DFT results

Formula; Symmetry; System; Theory; Remark; Result
monoclinic hafnia; P2_1/c; defect pair of a tantalum-on-hafnium substitution and a barium-on-hafnium substitution, total magnetic moment 1 μB for q = -2 and 2 μB for q = -3; HISS; "the spin is unsure; the pair isn't bound at some charges; the host also self-traps holes; such values missed their lab check"; luminescence band width at 0 K for capture of a hole by the defect with charge -3 0.53 eV
zinc-blende ZnS; F-43m; defect pair of the sulfur vacancy and a sodium-on-zinc substitution, charge +1, atom: Na with 3 S at 2.63 Å, part of the defect; r2SCAN ΔSCF; such values missed their lab check, which had only other elements; "Na 1s XPS chemical shift vs. Na on the Zn site (q = -1) 2.48 eV; initial-state term of ΔE_B(Na 1s) (reference: Na on the Zn site, defect charge -1) 2.20 eV; final-state relaxation contribution to the Na 1s BE shift (reference: Na on the Zn sublattice at charge -1) 0.28 eV"
hydroxylated monoclinic ZrO2(001) surface (7.5 bridging OH/nm²); -; "surface O atom (bonded to 2 Zr, and to Al of the adsorbate; 0.6 Å below the adsorbate-free surface's top heavy atom) beside the adsorbed product of the step O-H* + AlCl3 → O-AlCl2* + HCl, 0.93 nm⁻² coverage"; r2SCAN ΔSCF on r2SCAN+rVV10 geometries; "its lab check passed, but had no case like this; the product may have lower forms"; "O 1s binding energy (referenced to the vacuum level of the adsorbate-free surface, calibrated to one measured line) 535.07 eV; binding energy offset of the oxygen 1s photoemission peak from the substrate's own peak 0.05 eV; O 1s BE shift from the substrate line (initial-state part only) -0.40 eV; final-state contribution to the O 1s core-level shift relative to the substrate peak 0.45 eV"
gaseous Mo(CH3CH2O)F5; -; -; ωB97X-D3(BJ); -; dipole moment 5.24 D
B/Gd co-doped zinc-blende AlN (4.17% B and 4.17% Gd, as fractions of cation sites); -; fully relaxed, single Al44B2Gd2N48 SQS; HSE06 on r2SCAN+rVV10 geometries; "not checked against measurements; 4f levels left out"; "ΔE_VBM with respect to the wurtzite phase (aligned at anion sites) 0.13 eV; shift of the conduction band minimum from its wurtzite-phase value, referenced to the anions -1.03 eV"
gas-phase ligand exchange between SiHCl(CH3)2 and Al(CH3)3 to form SiH(CH3)3 and Al(CH3)2Cl; -; -; ωB97M-V//ωB97X-D3(BJ); not checked against measurements; "reaction enthalpy ΔH_r (298 K) -65.9 kJ/mol; free enthalpy of reaction Δ_rG at 100 °C and 1 bar -63.1 kJ/mol; free enthalpy of reaction Δ_rG at 200 °C and 1 bar -62.7 kJ/mol; free enthalpy of reaction Δ_rG at 300 °C and 1 bar -62.2 kJ/mol; free enthalpy of reaction Δ_rG at 400 °C and 1 bar -61.8 kJ/mol"
Ag atom occupying an Ru site in amorphous Ru72B28; -; averaged over sites; RPBE on r2SCAN geometries; "the same calculation in r2SCAN missed its lab check; a learned potential made the glass; some hops differ from the host atom's; only 2 sites gave a value; sites were chosen for an easy hop of the host's atom"; Q − Q_self for the vacancy hop, with Ru as the self-diffusing atom (barrier difference less binding) -0.87 eV
As on Ga's site with added H near the interface of Al2O3 on cation-terminated In0.5Ga0.5As(001); -; 9.3 Å into the In0.5Ga0.5As from interface 2, the lower cation-terminated (001) face of In0.5Ga0.5As against Al2O3; HSE06; "one site in one model; the passivant doesn't stay bonded at the defect"; net spin polarization N↑ − N↓ in charge state +1 0.00 μB
gaseous MnEt(CO)5; -; name: pentacarbonyl(ethyl)manganese; r2SCAN-D4//ωB97X-D3(BJ); "not checked against measurements; the double hybrid and the other functionals disagree"; "vertical IE 8.73 eV; adiabatic ionization energy (AIE) 8.18 eV"
monoclinic gallium(III) oxide; -; zinc-on-gallium substitution, 4-fold O-coordinated Ga site, mean distance 1.84 Å, total magnetic moment 1 μB for q = 0 and 0 μB for q = -1, metastable configuration for q = -1; HSE06 + one-dimensional multiphonon theory; "the carrier changes its orbital on the way; the host also self-traps holes; from an extrapolated curve; near or past the s-wave limit, so it only shows fast capture; such values missed their lab check badly, and real capture can be far faster"; "hole-capture cross section of the -1 charge state at 300 K, direct multiphonon process 1.5e-13 cm²; hole-capture cross section of the -1 charge state at 150 K, direct multiphonon process 3.3e-13 cm²; hole-capture cross section of the -1 charge state at 450 K, direct multiphonon process 8.8e-14 cm²; hole trapping coefficient at 300 K via direct multiphonon emission, trap charge state -1 prior to capture 8.9e-07 cm³/s; thermal activation energy of σ_p near 300 K, hole capture by the defect in charge state -1 -0.03 eV"
amorphous 10:1:1 indium-gallium-zinc oxide; -; In atom (bonded to 5 O at 2.02 to 2.32 Å), no defects, quench #7; r2SCAN; "such values missed their lab check, which had only other elements; a learned potential made the glass"; "¹¹⁵In quadrupolar coupling constant C_Q 239 MHz; asymmetry parameter of the nuclear quadrupole interaction 0.61"
polar orthorhombic (Pca21) Hf0.5Zr0.5O2 with Sr on 3.12% of the cation sites and compensating vacancies on 1.56% of the O sites; -; (111) film at -2% biaxial strain, one quasi-random Zr16Hf15SrO63 cell, uniform polarization reversal through the tetragonal structure; r2SCAN; "not checked against measurements; the tetragonal structure is distorted"; "ferroelectric switching barrier 52.1 meV per formula unit; reaction energy of polarization switching, E_final − E_initial, without dopant rearrangement 39.9 meV per formula unit; switched charge density along c divided by two (P_s) 50.5 μC/cm²"
otherwise Cl-covered Si(001)-2×1; -; reaction F* + H* → HF(g) (recombinative desorption) at the two atoms of one dimer (Si-F and Si-H), 2.36 nm² cell; r2SCAN+rVV10; the saddle may be that of another motion; "change in outward electric dipole moment per cell on forming the activated complex from the unreacted surface 0.26 e Å; Hirshfeld atomic charge q of the F reaction center at the transition state -0.08 e; Hirshfeld atomic charge q of the H reaction center at the transition state 0.23 e"
EtSH adsorbed on bare tetragonal SrTiO3(001), SrO-ended; -; molecular adsorption, coverage 0.83 nm⁻²; RPBE-D3//r2SCAN+rVV10; "not checked against measurements; the real surface's reconstruction is left out; at best metastable, as a reacted form is lower in r2SCAN+rVV10"; adsorbate binding energy E_b (more negative = stronger binding) -0.60 eV
amorphous 1:1:2 indium-gallium-zinc oxide; -; "O atom (of a hydroxyl; neighbours Zn at 1.98 Å (which has 4 O), In at 2.27 Å (5 O), In at 2.31 Å (5 O); H at 0.988 Å; 0.99 Å from the defect) at two interstitial H from a split H2 (charge 0; as one H on metal and a hydroxyl; the metals nearest to either H are Zn at 1.6 Å, Zn at 2.5 Å, In at 2.6 Å, In at 2.6 Å and In at 2.8 Å)"; LAK on r2SCAN geometries; "such values missed their lab check; a learned potential made the glass"; "electric quadrupole coupling constant C_Q of the O-17 nucleus -5.07 MHz; asymmetry parameter of the nuclear quadrupole interaction 0.24"
amorphous InGaZnO4 surface with 6.9 OH groups per nm²; -; "band of the bend of OH bonded to Ga and In (the highest in wavenumber of 5 such; one mode per cell) at the reacting site after the step O-SiH2(NEt2)* + H2O → O-SiH2(OH)* + HNEt2 (earlier: SiH2(NEt2)2 binds at O-H and loses NEt2 as HNEt2), computational cell 1.2 nm² in area"; rev-vdW-DF2; "such values missed their lab check in r2SCAN+rVV10; one small patch, and a learned potential made the glass; the product may have lower forms"; harmonic frequency 1098 cm^-1
a-GaZnO (Ga:Zn = 2:1); -; "O atom (of a hydroxyl; neighbours Ga at 1.91 Å (which has 5 O), Zn at 1.94 Å (4 O); H at 0.975 Å; 0.97 Å from the defect) at interstitial H (charge +1; as a hydroxyl; nearest metals Zn at 2.3 Å, Ga at 2.4 Å, Ga at 2.9 Å, Zn at 3.0 Å and Ga at 3.1 Å), convolved with a 1 eV broadening function, energies calibrated on the observed peak of ZnO"; r2SCAN with a full core hole; "not checked against measurements; a learned potential made the glass; includes a lasting rearrangement of the glass"; "absolute height of the 1st of 2 peaks in the oxygen K-edge absorption spectrum 1.58 Mb; X-ray absorption cross-section σ at the 2nd of 2 O K-edge peaks 0.67 Mb"
Cu diffusion along the Σ5 (001) twist grain boundary in fcc Rh; -; -; r2SCAN; "this method missed its lab check; may depend on the cell's width"; "activation energy in the easiest direction minus the bulk value -1.64 eV; difference between grain-boundary and bulk activation energies plus segregation energy (lowest-barrier direction) -1.85 eV"
bilayer of α-In2Se3-type Al2Te3 (fourfold side down) sliding from AbBcA BaAcB to AbBcA CbBaC stacking; -; site order: bottom to top, uppercase = anion; rev-vdW-DF2; "not checked against measurements; rough, as the gap is nearly or fully closed; sensitive to the choice of valence shells; a change to the β form may be easier than sliding"; "sliding barrier (out of AbBcA BaAcB stacking) 20.74 meV per unit cell; sliding barrier per area (out of AbBcA BaAcB stacking) 1.429 meV/Å²; sliding barrier (out of AbBcA CbBaC stacking) 20.62 meV per unit cell"
yttrium- and gadolinium-doped Pca2_1 ZrO2 with the two dopants on 3.12% and 3.12% of the cation sites respectively and 1.56% of the O sites vacant for charge compensation; -; zero pressure, single Zr30YGdO63 SQS realization, lowest switching path found with all atoms free to move independently, 32 f.u.; HSE06 on r2SCAN+rVV10 geometries; not checked against measurements; ferroelectric switching barrier 27.9 meV per formula unit
interstitial H near the interface of Al2O3 on Si(001); -; 3.7 Å into the Si from interface 1, the upper (001) face of Si against Al2O3, bonded to 2 Si at charge +1, bonded to 1 Si at charge -1; HSE06; "one site in one model; its depth differs with its charge"; "net spin polarization N↑ − N↓ in charge state +1 0.00 μB; nearest-neighbor distance of the H atom, to Si, charge state +1 1.585 angstrom; intrinsic atomic orbital (IAO) partial charge of H in charge state +1 -0.10 e"
ScAl; Pm-3m; vacancy-assisted iron migration, Sc-substitutional, in a pair with V_Sc, rich limits at Δμ_i = 0 or zero vacancy formation energy, whichever is reached first, without other compounds; PBEsol on r2SCAN geometries; "the same calculation in r2SCAN missed its lab check; may not be converged with the cell's size; diffusion in real samples may be far faster"; "diffusion activation energy at the equilibrium vacancy concentration under Sc-rich conditions 2.55 eV; diffusion activation energy at the equilibrium vacancy concentration under Al-rich conditions 1.61 eV"
SiMe3(NMe2) adsorbed on fluorinated α-Al2O3(0001), with 5.1 terminal F and 5.1 bridging F per nm²; -; molecular adsorption, coverage 0.73 nm⁻²; ωB97M-V//r2SCAN+rVV10; "not checked against measurements; a bond of the surface opens"; adsorbate binding energy E_b (more negative = stronger binding) -1.71 eV
free-standing rs-MgO(100) (bulk space group Fm-3m, thickness of 7 cation layers); -; 3×3, bare, 1 Be for Mg per cell (79 Å²), dopants in the topmost cation layer; PBEsol on r2SCAN+rVV10 geometries; the same calculation in r2SCAN+rVV10 missed its lab check; Be segregation energy relative to the film centre, negative when favourable -0.160 eV per Be
the gas-phase protolysis Ga(CH3)I2 + HI → GaI3 + CH4; -; -; ωB97M-V//ωB97X-D3(BJ); -; "Eckart tunnelling correction κ for the highest-energy TS at 100 °C 2.4; Eckart tunnelling correction κ for the highest-energy TS at 200 °C 1.7; Eckart tunnelling correction κ for the highest-energy TS at 300 °C 1.4; Eckart tunnelling correction κ for the highest-energy TS at 400 °C 1.3"
amorphous 1:4:1 indium-gallium-zinc oxide; -; "Ga atom (neighbours O at 1.81, 1.86, 1.86 and 1.88 Å; nearest metal Ga at 3.00 Å; 4.4 Å from the defect) at an O vacancy (charge +1; the missing O was bonded to 2 Ga and 1 Zn; nearest metals Ga at 1.7 Å, Ga at 2.5 Å, Zn at 2.6 Å, Ga at 2.9 Å and Ga at 3.5 Å)"; LAK on r2SCAN geometries; "not checked against measurements; a learned potential made the glass; it may ionize in a larger cell; the isotropic part lacks core polarization; this form is never the stable one in HSE06"; "isotropic hyperfine coupling a_iso of gallium-69 186 MHz; principal ⁶⁹Ga hyperfine coupling constant of smallest magnitude 181 MHz; principal ⁶⁹Ga hyperfine coupling constant of intermediate magnitude 181 MHz; principal value of A(⁶⁹Ga) with the largest magnitude 197 MHz"
scission of surface-bound CH2C into surface-bound CH2 and a carbon adatom on the Al/Ru termination of RuAl(110); -; -; rev-vdW-DF2; not checked against measurements; energy change of the surface reaction, each species adsorbed on its own 0.17 eV
a-In-Si-O (In:Si = 5:1) containing an H_i defect; -; -; HISS; "a learned potential made the glass; not checked against measurements; some of its traps are shallow in r2SCAN, and may ionise in a larger cell"; standard deviation across samples of the thermodynamic (+1/-1) transition level, each charge state at its most stable site 0.07 eV
a-GaZnO (Ga:Zn = 1:2); -; "O atom (neighbours Ga at 1.88 Å (which has 5 O), Zn at 1.97 Å (4 O), Zn at 1.98 Å (3 O), Zn at 1.98 Å (3 O); 2.61 Å from the defect) at an O vacancy (charge 0; the missing O was bonded to 1 Ga and 2 Zn; nearest metals Ga at 1.5 Å, Zn at 1.5 Å, Zn at 2.1 Å, Ga at 3.2 Å and Zn at 3.4 Å), convolved with a 1 eV broadening function, energies calibrated on the observed peak of ZnO"; LAK with a full core hole on r2SCAN geometries; "such values missed their lab check; a learned potential made the glass"; "O K-edge XANES onset energy at σ = 0.25 Mb 532.33 eV; centroid energy of the O K-edge absorption spectrum between 528 and 548 eV 538.79 eV; energy of the absorption maximum in the single-peaked O K-edge spectrum 537.1 eV"
TiN(100) (clean surface); -; "Si atom (in CH3Cl2Si; bonded to C and 2 Cl, and to Ti of the surface) of reacted SiMeCl3 (split into CH3Cl2Si (on Ti) and Cl (on Ti)), 0.86 nm⁻² coverage"; r2SCAN ΔSCF on r2SCAN+rVV10 geometries; "its lab check passed, but had no case like this; other products may be lower"; E_B(Si 2p3/2) (E_F = 0, calibrated to one experimental line) 101.22 eV
bilayer of BiTeBr (Br-Bi-Te from the bottom) on BiTeBr (Te-Bi-Br from the bottom) with its upper layer shifted 1/6 of the cell's long diagonal from AbC CaB stacking; -; upper-case anion and lower-case cation sites, lettered from below, AbC AbC located at 1/3; r2SCAN+rVV10; not checked against measurements; "energy difference ΔE from the AbC AbC configuration 51.52 meV per unit cell; interlayer distance between facing atomic planes 3.468 angstrom"
zinc-blende indium phosphide; F-43m; defect pair of a phosphorus antisite on the indium site and a carbon-on-phosphorus substitution, charge -1, atom: In with 1 C at 2.32 Å and 3 P at 2.58 to 2.59 Å, 2.3 Å from the defect; r2SCAN; -; "ground-state Bader charge of In 0.90 e; shift in the QTAIM atomic charge of In from its value in the defect-free crystal 0.08 e"